{"formula": "indium zinc oxide (amorphous, 1 In per 5 Zn)", "case": "Zn atom (bonded to 4 O; 3.98 Å from the defect) at an O vacancy (charge +2; the missing O was bonded to 4 Zn; nearest metals Zn at 2.0 Å, Zn at 2.1 Å, Zn at 2.3 Å, Zn at 2.5 Å and Zn at 3.3 Å)", "xc": "r²SCAN", "remark": "not checked against measurements; a learned potential made the glass; includes a lasting rearrangement of the glass; without the cell's charged background, about 0.2 eV higher per unit of positive charge; with the core hole its sign may differ", "initial-state Zn 1s binding-energy shift (relative to its element's mean in the defect-free film) [eV]": -0.12, "initial-state Zn 1s binding-energy shift (relative to the same atom without the defect) [eV]": 0.10}
{"formula": "amorphous oxide with a metal composition of In:Ga:Zn = 1:3:6", "case": "Zn atom (bonded to 5 O; to 4 O without the defect; 2.28 Å from the defect) at an O vacancy (charge +2; the missing O was bonded to 1 In and 3 Zn; nearest metals Zn at 2.2 Å, Zn at 2.2 Å, Zn at 2.3 Å, In at 2.4 Å and Zn at 3.0 Å)", "xc": "r²SCAN", "remark": "not checked against measurements; a learned potential made the glass; includes a lasting rearrangement of the glass; without the cell's charged background, about 0.2 eV higher per unit of positive charge; with the core hole its sign may differ", "initial-state Zn 1s binding-energy shift (relative to its element's mean in the defect-free film) [eV]": -0.20, "initial-state Zn 1s binding-energy shift (relative to the same atom without the defect) [eV]": -0.02}
{"formula": "gallium zinc oxide (amorphous, 1 Ga per 1 Zn)", "case": "Zn atom (bonded to 4 O; 3.52 Å from the defect) at interstitial H (charge +1; as a hydroxyl; nearest metals Ga at 2.4 Å, Zn at 2.4 Å, Ga at 3.0 Å, Zn at 3.1 Å and Zn at 3.5 Å)", "xc": "r²SCAN", "remark": "not checked against measurements; a learned potential made the glass; without the cell's charged background, about 0.2 eV higher per unit of positive charge; with the core hole its sign may differ", "initial-state Zn 1s binding-energy shift (relative to its element's mean in the defect-free film) [eV]": 0.11, "initial-state Zn 1s binding-energy shift (relative to the same atom without the defect) [eV]": 0.08}
{"formula": "gallium zinc oxide (amorphous, 1 Ga per 2 Zn)", "case": "Zn atom (bonded to 4 O; 3.91 Å from the defect) at interstitial H (charge +1; as a hydroxyl; nearest metals Ga at 2.3 Å, Zn at 2.4 Å, Ga at 2.4 Å, Ga at 2.6 Å and Zn at 2.7 Å)", "xc": "r²SCAN", "remark": "not checked against measurements; a learned potential made the glass; without the cell's charged background, about 0.2 eV higher per unit of positive charge; with the core hole its sign may differ", "initial-state Zn 1s binding-energy shift (relative to its element's mean in the defect-free film) [eV]": 0.54, "initial-state Zn 1s binding-energy shift (relative to the same atom without the defect) [eV]": 0.38}
{"formula": "indium zinc oxide (amorphous, 1 In per 1 Zn)", "case": "Zn atom (bonded to 3 O; to 4 O without the defect; 1.42 Å from the defect) at an O vacancy (charge 0; the missing O was bonded to 1 In and 2 Zn; nearest metals Zn at 1.4 Å, Zn at 1.7 Å, In at 1.9 Å, Zn at 3.4 Å and Zn at 3.5 Å)", "xc": "r²SCAN", "remark": "not checked against measurements; a learned potential made the glass; with the core hole its sign may differ", "initial-state Zn 1s binding-energy shift (relative to its element's mean in the defect-free film) [eV]": 1.39, "initial-state Zn 1s binding-energy shift (relative to the same atom without the defect) [eV]": 1.29}
{"formula": "amorphous In-Zn oxide (In:Zn = 1:2)", "case": "Zn atom (bonded to 4 O; 2.40 Å from the defect) at interstitial H (charge -1; as a hydroxyl; nearest metals Zn at 2.2 Å, Zn at 2.4 Å, Zn at 2.5 Å, Zn at 2.5 Å and Zn at 2.6 Å)", "xc": "r²SCAN", "remark": "not checked against measurements; a learned potential made the glass; it may ionize in a larger cell; metals trap two of the electrons, and in HSE06 such forms are almost never as stable as charge +1; includes a lasting rearrangement of the glass; without the cell's charged background, about 0.2 eV higher per unit of positive charge; with the core hole its sign may differ", "initial-state Zn 1s binding-energy shift (relative to its element's mean in the defect-free film) [eV]": 0.20, "initial-state Zn 1s binding-energy shift (relative to the same atom without the defect) [eV]": 0.23}
{"formula": "gallium zinc oxide (amorphous, 1 Ga per 5 Zn)", "case": "Zn atom (bonded to 4 O; 3.67 Å from the defect) at interstitial H (charge -1; as H on metal; nearest metals Zn at 1.8 Å, Zn at 1.8 Å, Zn at 2.6 Å, Zn at 2.8 Å and Zn at 2.8 Å)", "xc": "r²SCAN", "remark": "not checked against measurements; a learned potential made the glass; usually not the lowest form at this charge; without the cell's charged background, about 0.2 eV higher per unit of positive charge; with the core hole its sign may differ", "initial-state Zn 1s binding-energy shift (relative to its element's mean in the defect-free film) [eV]": -0.37, "initial-state Zn 1s binding-energy shift (relative to the same atom without the defect) [eV]": -0.13}
{"formula": "amorphous oxide with a metal composition of In:Ga:Zn = 5:1:6", "case": "Zn atom (bonded to 4 O; 3.60 Å from the defect) at interstitial H (charge +1; as a hydroxyl; nearest metals Ga at 2.6 Å, In at 2.7 Å, In at 2.8 Å, In at 2.9 Å and Zn at 3.3 Å)", "xc": "r²SCAN", "remark": "not checked against measurements; a learned potential made the glass; without the cell's charged background, about 0.2 eV higher per unit of positive charge; with the core hole its sign may differ", "initial-state Zn 1s binding-energy shift (relative to its element's mean in the defect-free film) [eV]": 0.01, "initial-state Zn 1s binding-energy shift (relative to the same atom without the defect) [eV]": 0.02}
{"formula": "InGaZnO4 (amorphous, low density, 4.75 g/cm³)", "case": "Zn atom (neighbours O at 2.00, 2.00, 2.04 and 2.18 Å; H at 1.88 Å; nearest metal In at 3.14 Å; 1.88 Å from the defect) at two interstitial H from a split H2 (charge 0; as one H on metal and a hydroxyl; the metals nearest to either H are Zn at 1.9 Å, In at 1.9 Å, Ga at 2.4 Å, In at 2.5 Å and Zn at 3.2 Å)", "xc": "r²SCAN", "remark": "not checked against measurements; a learned potential made the glass; with the core hole its sign may differ", "initial-state Zn 1s binding-energy shift (relative to its element's mean in the defect-free film) [eV]": 0.57, "initial-state Zn 1s binding-energy shift (relative to the same atom without the defect) [eV]": 0.20}
{"formula": "indium zinc oxide (amorphous, 1 In per 3 Zn)", "case": "Zn atom (bonded to 5 O; to 4 O without the defect; 3.38 Å from the defect) at interstitial H (charge -1; as H on metal; nearest metals Zn at 1.7 Å, In at 1.9 Å, Zn at 2.2 Å, In at 2.5 Å and Zn at 2.9 Å)", "xc": "r²SCAN", "remark": "not checked against measurements; a learned potential made the glass; usually not the lowest form at this charge; without the cell's charged background, about 0.2 eV higher per unit of positive charge; with the core hole its sign may differ", "initial-state Zn 1s binding-energy shift (relative to its element's mean in the defect-free film) [eV]": -0.32, "initial-state Zn 1s binding-energy shift (relative to the same atom without the defect) [eV]": -0.01}
{"formula": "indium zinc oxide (amorphous, 2 In per 1 Zn)", "case": "Zn atom (bonded to 5 O; to 4 O without the defect; 3.44 Å from the defect) at an O vacancy holding one H (charge +1; as H on metal; the missing O was bonded to 3 In; nearest metals In at 1.7 Å, In at 2.0 Å, In at 3.3 Å, Zn at 3.5 Å and In at 3.6 Å)", "xc": "r²SCAN", "remark": "not checked against measurements; a learned potential made the glass; includes a lasting rearrangement of the glass; without the cell's charged background, about 0.2 eV higher per unit of positive charge; with the core hole its sign may differ", "initial-state Zn 1s binding-energy shift (relative to its element's mean in the defect-free film) [eV]": 0.17, "initial-state Zn 1s binding-energy shift (relative to the same atom without the defect) [eV]": -0.46}
{"formula": "amorphous oxide with a metal composition of In:Ga:Zn = 1:1:2", "case": "Zn atom (bonded to 4 O; 3.94 Å from the defect) at interstitial H (charge -1; as a hydroxyl; nearest metals Zn at 2.5 Å, Zn at 2.5 Å, Zn at 2.7 Å, Ga at 2.8 Å and In at 3.1 Å)", "xc": "r²SCAN", "remark": "not checked against measurements; a learned potential made the glass; it may ionize in a larger cell; metals trap two of the electrons, and in HSE06 such forms are almost never as stable as charge +1; includes a lasting rearrangement of the glass; without the cell's charged background, about 0.2 eV higher per unit of positive charge; with the core hole its sign may differ", "initial-state Zn 1s binding-energy shift (relative to its element's mean in the defect-free film) [eV]": -0.52, "initial-state Zn 1s binding-energy shift (relative to the same atom without the defect) [eV]": 0.04}